Simulation summary

Compound	Case	Functional	Remark	Result
clean TiN(100) surface	surface Ti atom (bonded to 5 N, and to Si of the adsorbate; level with the adsorbate-free surface's top heavy atom) beside the adsorbed product of the step SiH2I2 → SiH2I* + I*, adsorption density 0.86 nm⁻²	r2SCAN ΔSCF on r2SCAN+rVV10 geometries	its lab check passed, but had no case like this; the program warned about the relaxation's electronic state; its calibration, in a metal, may not carry over; the product may have lower forms	Ti 2p3/2 BE (vs. E_F, one-point calibration to experiment) 454.85 eV
monoclinic HfO₂(001) sandwiched between Ti₃AlC(001) electrodes	Ti atom (bonded to 1 O at 2.15 Å, 1 C at 2.15 Å, 1 B at 2.23 Å and 2 Al at 2.78 to 2.88 Å; bonded to the added B; in the electrode's outer plane) at interstitial B (0.6 Å outside the electrode's outer plane) in a stack	PBEsol ΔSCF on r2SCAN geometries	atoms' shifts narrowly missed their lab check; one small model of the interface; the stack's own moments are left out	Ti 2p3/2 core-electron binding energy (CEBE) from the Fermi level, with one-line calibration to experiment 454.83 eV; Ti 2p CLS vs. the average BE in the defect-free electrode interior 0.25 eV; ΔE_init(Ti 2p) relative to the mean binding energy inside the electrode of the defect-free cell 0.29 eV; screening term of ΔBE(Ti 2p) vs. avg. BE inside the electrode without the defect -0.04 eV
bare C54-TiSi2(001)	surface Ti atom (bonded to 8 Si, and to N of the adsorbate; 0.2 Å above the adsorbate-free surface's top heavy atom; one of 2 alike) beside intact adsorbed Hf(NEtMe)4, coverage 0.64 per nm²	r2SCAN ΔSCF on r2SCAN+rVV10 geometries	its lab check passed, but had no case like this; the thin slab distorts; the surface is metastable, as it has a lower form; its calibration, in a metal, may not carry over	Ti 2p3/2 BE (vs. E_F, one-point calibration to experiment) 454.21 eV
amorphous SiO2 between TiN(001) electrodes with 1.7 more O per nm²	Ti atom (bonded to 1 O at 1.84 Å and 5 N at 2.10 to 2.22 Å; bonded to the added O; in the electrode's outer plane) at interstitial O (1.8 Å into the amorphous SiO2 from the electrode's outer plane) in a stack	r2SCAN ΔSCF	atoms' shifts narrowly missed their lab check; one small model of the interface	Ti 2p3/2 core-electron binding energy (CEBE) from the Fermi level, with one-line calibration to experiment 455.89 eV; Ti 2p CLS vs. the average BE in the defect-free electrode interior 0.80 eV
amorphous SiO2 with 4.1 OH per nm²	Ti atom (in Br2Ti; bonded to 2 Br, and to 2 O of the surface) of the adsorbed product of the step O-H* + O-TiBr3* → (O)2TiBr2* + HBr (earlier: TiBr4 binds at O-H and loses Br as HBr), coverage 0.69 per nm²	PBEsol ΔSCF on r2SCAN+rVV10 geometries	its lab check passed, but had no case like this; one small patch, and a learned potential made the glass; the surface is metastable, as it has a lower form; its calibration, in a metal, may not carry over; the product may have lower forms; less sure for a transition metal in a compound	Ti 2p3/2 core ionization energy (relative to the vacuum level of the surface with no adsorbate, calibrated using one experimental peak) 463.31 eV
hydroxylated anatase TiO2(001), with 4.7 terminal OH per nm²	surface Ti atom (bonded to 4 O, and to O of the adsorbate; 1.5 Å below the adsorbate-free surface's top heavy atom) beside the adsorbed product of the step OH* + tBuOH → OtBu* + H2O, coverage 0.78 per nm²	PBEsol ΔSCF on r2SCAN+rVV10 geometries	the real surface's full reconstruction is left out; its calibration, in a metal, may not carry over; the product may have lower forms; less sure for a transition metal in a compound	Ti 2p3/2 core ionization energy (relative to the vacuum level of the surface with no adsorbate, calibrated using one experimental peak) 462.72 eV
bare Ag(111)	Ti atom (in Cl3Ti; bonded to 3 Cl, and to 3 Ag of the surface) of the adsorbed product of the step TiCl4 → TiCl3* + Cl*, coverage 0.87 per nm²	r2SCAN ΔSCF on r2SCAN+rVV10 geometries	its lab check passed, but had no case like this; its calibration, in a metal, may not carry over; the product may have lower forms; less sure for a transition metal in a compound	Ti 2p3/2 BE (vs. E_F, one-point calibration to experiment) 455.32 eV
metal-insulator-metal stack (amorphous ZrO₂, TiN(001) electrodes, O excess of 5.2 atoms/nm²)	Ti atom (bonded to 5 N at 2.06 to 2.15 Å and 1 O at 2.15 Å; bonded to the added O; 2.2 Å into the electrode from the electrode's outer plane) at interstitial O (2.3 Å into the electrode from the electrode's outer plane) in a stack	PBEsol ΔSCF on r2SCAN geometries	atoms' shifts narrowly missed their lab check; one small model of the interface; includes a wider rearrangement of the stack; atoms move off their sites	Ti 2p3/2 core-electron binding energy (CEBE) from the Fermi level, with one-line calibration to experiment 455.75 eV; Ti 2p CLS vs. the average BE in the defect-free electrode interior 0.22 eV; ΔE_init(Ti 2p) relative to the mean binding energy inside the electrode of the defect-free cell 0.32 eV; screening term of ΔBE(Ti 2p) vs. avg. BE inside the electrode without the defect -0.10 eV
monoclinic HfO₂ (1̄11) surface after fluorination (18.3 × 10¹⁴ F atoms/cm²)	Ti atom (bonded to 4 Cl, and to 2 F of the surface) of intact adsorbed TiCl4, adsorption density 0.76 nm⁻²	PBEsol ΔSCF on r2SCAN+rVV10 geometries	its lab check passed, but had no case like this; the surface is metastable, as it has a lower form; partly dissociated, with a bond stretched by over 18%; its calibration, in a metal, may not carry over; a bond of the surface opens; less sure for a transition metal in a compound	Ti 2p3/2 core ionization energy (relative to the vacuum level of the surface with no adsorbate, calibrated using one experimental peak) 464.34 eV
Ge(100)-(2×1) with every dimer capped by one OH and one H, the OH groups aligned on one side of the row	Ti atom (in C9H21O3Ti; bonded to 3 O, and to O of the surface) of the adsorbed product of the step O-H* + Ti(OiPr)4 → O-Ti(OiPr)3* + iPrOH, adsorption density 0.78 nm⁻²	r2SCAN ΔSCF on r2SCAN+rVV10 geometries	its lab check passed, but had no case like this; its calibration, in a metal, may not carry over; the product may have lower forms; less sure, as electrons probably drifted into a level that the hole pulls down; less sure for a transition metal in a compound	Ti 2p3/2 core ionization energy (relative to the vacuum level of the surface with no adsorbate, calibrated using one experimental peak) 461.50 eV
TiN(001)/amorphous Al₂O₃/TiN(001)	Ti atom (bonded to 1 H at 1.92 Å and 5 N at 2.04 to 2.16 Å; bonded to the added H; 1.9 Å into the electrode from the electrode's outer plane) at interstitial H (3.6 Å into the electrode from the electrode's outer plane) in a stack	PBEsol ΔSCF on r2SCAN geometries	atoms' shifts narrowly missed their lab check; one small model of the interface; the stack has a lower, rebuilt form	Ti 2p3/2 core-electron binding energy (CEBE) from the Fermi level, with one-line calibration to experiment 455.36 eV; Ti 2p CLS vs. the average BE in the defect-free electrode interior -0.24 eV; ΔE_init(Ti 2p) relative to the mean binding energy inside the electrode of the defect-free cell -0.18 eV; screening term of ΔBE(Ti 2p) vs. avg. BE inside the electrode without the defect -0.06 eV
clean Mo(110) surface	Ti atom (bonded to 4 Br, and to 4 Mo of the surface) of intact adsorbed TiBr4, adsorption density 0.89 nm⁻²	r2SCAN ΔSCF on r2SCAN+rVV10 geometries	its lab check passed, but had no case like this; partly dissociated, with a bond stretched by over 18%; its calibration, in a metal, may not carry over; at best metastable, as a reacted form is lower; less sure for a transition metal in a compound	Ti 2p3/2 BE (vs. E_F, one-point calibration to experiment) 453.90 eV